{"formula": "HfZr4N5", "sg": "I4/m", "case": "-1.5% uniaxial strain along [001]", "xc": "r2SCAN", "calculated band-gap energy [eV]": 0.00}